First-principles data

bare TiN(100), Cl atom (bonded to Ga, and to Ti of the surface) of intact adsorbed GaCl3, coverage 0.86 per nm² by r2SCAN+rVV10 (remark: partly dissociated, with a bond stretched by over 18%; at best metastable, as a reacted form is lower) → Cl-Ga bond distance 2.54 Å, r(Cl_ads–Ti_surf) 2.45 Å, height z (z = 0 at the top heavy atom of the adsorbate-free surface) 2.5 Å